HSE06 run on trigonal lanthanum yttriate in #156, neutral vacancy on the O sublattice (V_O) (12-fold site), simulation box of 30 atoms finished: computed largest eigenvalue gap in the neighborhood of the Fermi level = 3.434 eV, computed gap between the highest occupied and lowest unoccupied levels = 1.722 eV